First-principles data

crystal	system	functional	remark	result
CH$_{3}$CH$_{2}$I* → CH$_{3}$CHI* + H* on acac-precovered Rh(111) (1.9 acac/nm²)	1.57 nm² cell, acac: acetylacetonate	r2SCAN+rVV10//rev-vdW-DF2	not checked against measurements; the slab's lower magnetic state isn't used	reaction energy at infinite separation of the adsorbed species -0.03 eV
Si$_{2}$H$_{6}$* → 2 SiH$_{3}$* on Cl-precovered Ru(0001) (5.9 Cl/nm²)	lateral cell area: 1.02 nm²	optB88-vdW//rev-vdW-DF2	not checked against measurements; an adsorbate has partly split; it may split as it lands	reaction energy at infinite separation of the adsorbed species -0.82 eV
reaction Al(N(CH3)2)(EtCp)* → Al(EtCp)* + N(CH3)2* on Al-terminated Ni2Al3(10-11)	-	optB88-vdW//rev-vdW-DF2	this method puts whole depositions too far uphill	reaction energy at infinite separation of the adsorbed species 0.00 eV
the reaction Al(N(CH3)2)Cl* → AlCl* + N(CH3)2* on Al-terminated D023-ZrAl3(110)	-	RPBE//rev-vdW-DF2	this method puts whole depositions too far uphill	reaction energy at infinite separation of the adsorbed species 0.06 eV
CH$_{2}$CH$_{2}$I* → C$_{2}$H$_{4}$* + I* on Pt(111)	-	optB88-vdW//rev-vdW-DF2	not checked against measurements	reaction energy at infinite separation of the adsorbed species -1.41 eV
a-Ta$_{3}$N$_{5}$	reaction Ta-N + CH3OH → Ta-OCH3 + H-N of one molecule with one Ta-N bond, one site selected for a low-lying product, d(Ta–N) = 1.91 Å, ∠Ta–N–Ta = 95° and 112° involving this bond, attacked Ta with 6 N neighbors, leaving N with 3 Ta	r2SCAN+rVV10	this method missed its lab check on reaction energies; a learned potential made the glass; other bonds change too; the search is unsure in glasses with a metal; the molecule falls apart with no barrier; the attacked bond doesn't fully break	energy of reaction from the separated gas molecule and glass, negative when energetically favored -0.11 eV
a-La$_{2}$Hf$_{2}$O$_{7}$	reaction Hf-O + HF → Hf-F + H-O of one molecule with one Hf-O bond, for cleavage of an individual 2.27 Å Hf–O bond chosen for a low-lying transition state, target Hf bearing 6 O, departing O shared by 2 Hf and 2 La at 90°, 97° and 171° to that bond	r2SCAN+rVV10	this method missed its lab check on reaction energies; a learned potential made the glass; other bonds change too; the search is unsure in glasses with a metal; the molecule falls apart with no barrier; the attacked bond doesn't fully break	energy of reaction from the separated gas molecule and glass, negative when energetically favored -1.66 eV
a-GeS$_{2}$	reaction Ge-S + H2S → Ge-SH + H-S of one molecule with one Ge-S bond, attack at the Ge of one GeS4 unit, 2.26 Å bond taken as typical, leaving S shared by 2 Ge with a bridging angle of 82°	r2SCAN+rVV10	this method missed its lab check on reaction energies; a learned potential made the glass	energy of reaction from the separated gas molecule and glass, negative when energetically favored 0.18 eV
CHCN(ads) → CH(ads) + CN(ads) on η2-phase CuAl(001), Al/Cu-terminated, Miller indices referred to axes b < c < a	-	optB88-vdW//rev-vdW-DF2	not checked against measurements	reaction energy at infinite separation of the adsorbed species 0.61 eV
(10$\bar{1}$0) face of AlN with no preadsorbed species	etch step SOCl2(g) → Cl (on 1 Al) + SOCl (on 1 Al and 1 N), with the surface's Al-N formed, and Al-N parted (SOCl2 breaking its S-Cl bond), 0.93 nm² slab model	HSE06-D3(BJ)//r2SCAN+rVV10	not checked against measurements; a lower product lies off this path; crowded by its periodic images	ΔE$_{rxn}$ from isolated reactants to product -5.20 eV
the reaction Mo(C6H6)2* + O* → Mo(C6H6)* + cyclo[CH(O)CHCHCHCHCH]* on Mo(321)	-	rev-vdW-DF2	this method puts whole depositions too far uphill; an adsorbate's ring lies on the surface, and has nearly left its metal	reaction energy at infinite separation of the adsorbed species 0.85 eV
Si$_{40}$O$_{70}$ model of amorphous SiOₓ with x = 1.75	reaction Si-Si + H2 → Si-H + H-Si of one molecule with one Si-Si bond, at a 2.35 Å bond chosen as representative, where the Si under attack is bound to 3 O and 1 Si and the departing Si to 3 O and 1 Si, the latter's back bonds at 105°, 112° and 116° to the bond	r2SCAN+rVV10	this method missed its lab check on reaction energies; the glass is a bond-switching model	energy of reaction from the separated gas molecule and glass, negative when energetically favored 0.10 eV
amorphous GeSe	reaction Ge-Se + HCl → Ge-Cl + H-Se of one molecule with one Ge-Se bond, at one 2.41 Å bond picked for a low transition state, with the attacked Ge bonded to 1 Se and 3 Ge, and the leaving Se to 2 Ge at an angle of 113° to the bond	PBE0-D3(BJ) on r2SCAN+rVV10 geometries	the same calculation in r2SCAN+rVV10 missed its lab check on reaction energies; a learned potential made the glass; the attacked bond doesn't fully break	energy of reaction from the separated gas molecule and glass, negative when energetically favored 0.13 eV
elementary step cyclo[CH$_{2}$CH$_{2}$CH$_{2}$CH$_{2}$CHCH]* → cyclo[CH$_{2}$CH$_{2}$CH$_{2}$CHCHCH]* + H* on h-MoSi$_{2}$(10$\bar{1}$1) with Si termination	-	r2SCAN+rVV10//rev-vdW-DF2	not checked against measurements	reaction energy at infinite separation of the adsorbed species 0.59 eV
the reaction Al(CH3)2Cl2* + NiCl* → Al(CH3)Cl2* + Ni(CH3)Cl* on Al-terminated NiAl(100)	-	rev-vdW-DF2	this method puts whole depositions too far uphill	reaction energy at infinite separation of the adsorbed species -0.87 eV
surface dissociation step SiHOCH(CH$_{3}$)$_{2}$* + * → SiOCH(CH$_{3}$)$_{2}$* + H* on Si/Ti-terminated Ti$_{5}$Si$_{3}$(0001)	-	r2SCAN+rVV10//rev-vdW-DF2	not checked against measurements; run without spin, with rev-vdW-DF2's change with spin added; the program warned about an electronic state	reaction energy at infinite separation of the adsorbed species -0.60 eV
the reaction CCHCCH(O)CH2CH2CC* → CCCH2CH2CH(C)O* + CHC* on Ir(100)	-	optB88-vdW//rev-vdW-DF2	not checked against measurements	reaction energy at infinite separation of the adsorbed species 0.09 eV
Si0.5Ge0.5(100)-(2×1), with one F on each dimer atom	etch step (*Ge)(*GeF)(*Si)SiF + F(g) → (*Ge)(*GeF)SiF2 + *Si• (F• breaking the Si-Si back bond), at a site where one Si atom starts bonded to F at 1.59, Si at 2.36, Ge at 2.39, Ge at 2.47 Å, 1.22 nm² cell	HSE06-D3(BJ)//r2SCAN+rVV10	not checked against measurements; its electronic state is in doubt; one random arrangement of the alloy	reaction energy relative to the separated reactants, at the most favorable site found -3.53 eV
the reaction CCHCHCHCHC* → CCHCHCCHC* + H* on Al/Ru-terminated RuAl(110)	-	RPBE//rev-vdW-DF2	not checked against measurements	reaction energy at infinite separation of the adsorbed species 0.22 eV
splitting of SiFN(CH$_{3}$)$_{2}$* into N(CH$_{3}$)$_{2}$* and SiF* on the (010) face of NiSi terminated by nickel and silicon (b the shortest axis, c the longest)	-	r2SCAN+rVV10//rev-vdW-DF2	not checked against measurements	reaction energy at infinite separation of the adsorbed species 0.21 eV
CH$_{2}$C* → CHC* + H* on θ-CuAl$_{2}$(101) (Al/Cu-terminated)	-	r2SCAN+rVV10//rev-vdW-DF2	not checked against measurements; the surface itself rearranges	reaction energy at infinite separation of the adsorbed species 0.12 eV
the reaction Mo(CH3C(CH2)(CH3)N)((CH3)3CN)* → Mo((CH3)3CN)* + CH3C(CH2)(CH3)N* on Si-terminated Mo5Si3(110)	-	rev-vdW-DF2	this method puts whole depositions too far uphill	reaction energy at infinite separation of the adsorbed species 0.46 eV
a-Si$_{3}$N$_{4}$ surface model with 4.3 NH$_{2}$ sites and 4.3 NH sites per nm²	etch step (*N)2(*NH)Si(NH2) + HF(g) + H2O(g) → (*N)2SiF(NH2)···*NH2 + H2O(g) (HF adding across the Si-N back bond (to *NH), with H2O as the proton's relay), at the Si coordinated before reaction to four N (1.71, 1.71, 1.81, 1.85 Å), 1.16 nm² cell	HSE06-D3(BJ)//r2SCAN+rVV10	not checked against measurements; its edge-sharing tetrahedra may be unusually reactive; one patch of a glass that a learned potential made; one site of one small amorphous model; other bonds change too; the surface is metastable, as it has a lower form	ΣE(isolated products) − ΣE(isolated reactants) -2.66 eV
reaction Hf(HN(CH3)2)(N(CH3)2)3(NH2)* → Hf(N(CH3)2)3(NH2)* + HN(CH3)2* on Hf/N-terminated HfN(100)	-	r2SCAN+rVV10//rev-vdW-DF2	this method puts whole depositions too far uphill	reaction energy at infinite separation of the adsorbed species -0.78 eV
otherwise H-terminated (111) face of diamond	reaction CH3* + H* → CH4(g) (recombinative desorption) at two neighbouring top atoms (C-CH3 and C-H), lateral cell size 0.88 nm²	r2SCAN+rVV10	not checked against measurements; a structure isn't fully relaxed	E$_{adsorbed}$ products − E$_{reactants}$, before desorption 3.00 eV; energy required to desorb the gaseous product 0.14 eV
F-doped silicon oxide (SiOF) with 7 at.% F (amorphous Si$_{36}$F$_{8}$O$_{68}$ model)	reaction Si-O + H2S → Si-SH + H-O of one molecule with one Si-O bond, attack at the Si of one SiO4 unit, 1.62 Å bond taken as typical, leaving O shared by 2 Si with a bridging angle of 142°	r2SCAN+rVV10	this method missed its lab check on reaction energies; the glass is a bond-switching model	energy of reaction from the separated gas molecule and glass, negative when energetically favored 1.38 eV
H$_{2}$(ads) → 2 H(ads) on Al-terminated Al$_{3}$Ta(110), C precoverage 10.0 nm⁻²	lateral cell area: 1.4 nm²	rev-vdW-DF2	not checked against measurements; the surface itself rearranges; the layer rearranges into a lower form than its reference; may include a further rebuilding of the surface; the products may have a lower form, or attract	reaction energy at infinite separation of the adsorbed species -0.77 eV
hydroxyl-terminated α-Al$_{2}$O$_{3}$(0001), 15.3 bridging OH per nm²	reaction O-H* + O-AlMe2* → (O)2AlMe* + CH4 (later ligand exchange; following O-H* + AlMe3 → O-AlMe2* + CH4; the grafted Al is bonded to one O and one OH of the surface), lateral cell area of 1.37 nm²	RPBE//r2SCAN+rVV10	not checked against measurements	ΔE$_{rxn}$ (separated products, best site found) -1.92 eV
Si(110), with one F on each top Si atom	etch step (*Si)(*SiF)SiF2 + F2(g) → (*Si)SiF3 + *SiF2 (F2 breaking the Si-Si chain bond; once the site has reacted with 1 F2), 1.25 nm² cell	rev-vdW-DF2//r2SCAN+rVV10	not checked against measurements; a ligand bridges two atoms, which the equation doesn't show; the molecule's second half may instead land elsewhere or escape	ΔE$_{rxn}$ from isolated reactants to product -6.69 eV
the reaction Si3H8* → SiH3SiH2SiH2* + H* on Si-terminated TaSi2(10-12) precovered with 11.8 Si per nm²	1.53 nm² cell	optB88-vdW//rev-vdW-DF2	not checked against measurements	reaction energy at infinite separation of the adsorbed species -1.13 eV
reaction Mo(CH3C(CH2)(CH3)N)((CH3)3CN)(N(CH3)2)2* → Mo((CH3)3CN)(N(CH3)2)2* + CH3C(CH2)(CH3)N* on Mo/N-terminated β-Mo2N(001)	-	r2SCAN+rVV10//rev-vdW-DF2	this method puts whole depositions too far uphill	reaction energy at infinite separation of the adsorbed species 0.05 eV
amorphous As2Se3	reaction Se-Se + HCl → Se-Cl + H-Se of one molecule with one Se-Se bond, mean over 2 typical bonds	PBE0-D3(BJ) on r2SCAN+rVV10 geometries	the same calculation in r2SCAN+rVV10 missed its lab check on reaction energies; a learned potential made the glass; many such bonds gave no path; includes a settling of the glass itself; at some sites it includes a settling of the glass itself	energy of reaction from the separated gas molecule and glass, negative when energetically favored 0.54 eV